With r²SCAN+rVV10, we obtain for a-Si<sub>0.71</sub>Zr<sub>0.24</sub>Y<sub>0.05</sub>O<sub>0.56</sub>N<sub>0.95</sub> (remark: a learned potential made the glass) a mass density of 3.674 g cm⁻³, an E of 158 GPa, a ⟨CN_cation⟩ of 4.54, an avg. bond length of 1.900 Å and a ΔE<sub>f</sub> of -1.90 eV atom⁻¹.